{"formula": "monoclinic PdTe5", "sg": "C2/m, no. 12", "xc": "WC", "computed band-gap energy [eV]": 0.00}